DFT results

Calculations on the etch step (*O)3SiF + HF(g) + HF(g) → (*O)2SiF2 + *OH + HF(g) (HF breaking the Si-O back bond, with a second HF as the proton's relay; once the site has reacted with 1 HF) on bare α-quartz SiO2(0001), dangling bonds closed as Si–O–Si bridges (1.44 nm² surface cell) with HSE06-D3(BJ)//r²SCAN+rVV10 (remark: not checked against measurements; a better way to the gas may need less) yield an energy required to desorb the volatile reaction product of 0.30 eV. With HSE06-D3(BJ)//r²SCAN+rVV10, we obtain for the ligand transfer Cl* + BBr3 → Br* + BClBr2, which hands Br to a top Cu atom (originally bonded to 3 Cl) on (110) CuCl (1.60 nm² surface cell) (remark: not checked against measurements; includes a rearrangement after desorption; the ligand ends on another atom; the whole slab distorted, so it may not be the real surface) a desorption energy of the gaseous reaction product of -0.20 eV. Calculations on the etch step *Si + *NH2 + HBr(g) → *Si-Br + NH3(g) (HBr turning NH2 into NH3; once the site has reacted with 2 HBr) on pristine (0001) facet of β-phase Si3N4 (1.50 nm² surface cell) with RPBE//r²SCAN+rVV10 (remark: not checked against measurements; a ligand bridges two atoms, which the equation doesn't show; includes a rearrangement after desorption; the surface is metastable, as it has a lower form) yield an energy required to desorb the volatile reaction product of 1.19 eV. With HSE06-D3(BJ)//r²SCAN+rVV10, we obtain for the etch step *PH2 + *PH → *P + PH3(g) (PH3 forming from PH2 and a neighbouring PH; once the site has reacted with 3 HBr) on bare InP(110) (1.47 nm² cell) (remark: not checked against measurements; a better way to the gas may need less; other bonds change too; the reference surface relaxed to a lower form) a desorption energy of the gaseous reaction product of 1.26 eV. With rev-vdW-DF2//r²SCAN+rVV10, we obtain for the etch step (*Si)SiI3 + HI(g) → *SiH + SiI4(g) (HI breaking the last Si-Si back bond; once the site has reacted with 2 HI) on slab of Si(111) whose top-layer atoms are each capped with one H (1.15 nm² surface cell) (remark: not checked against measurements; a better way to the gas may need less; may include the relief of strain in an etched pit; other bonds change too; the product probably lies well above its usual form) an energy required to desorb the volatile reaction product of 0.59 eV.